r2SCAN+rVV10 gives RuCp2 adsorbed on graphite(0001) (coverage 0.77 per nm², intact) a closest-contact distance between adsorbate H and surface C atoms not bonded to each other of 2.78 Å.